DFT results

trigonal Te [P3121], (0001) surface, 10.0 Å film; LDA; average nearest-neighbour interatomic distance 2.793 Å; z_max − z_min of the slab's atomic positions 7.206 Å; smallest interatomic separation 2.721 Å
rhombohedral Al₂NP (112̄0) surface [R3m], 6.9 Å thick film; MACE-MPA-0 (machine-learned potential); E_surf 0.64 J/m2
cubic LaSc₃Co₄Te₄ [P4̄3m]; PBEsol (remark: doubtful: it includes the strain energy of another functional's geometry); enthalpy of formation -0.76 eV/atom
FePd2Co3Ni3 [P31m]; EAM (force field); modulus of rigidity (Hill average) 54.84 GPa; Young's modulus (Voigt–Reuss–Hill average) 147.4 GPa; highest Γ-point phonon frequency of the simulation cell 264.4 cm⁻¹; mixing energy relative to FeCoNi and PdCoNi in the P3m1 structure -13.83 meV per atom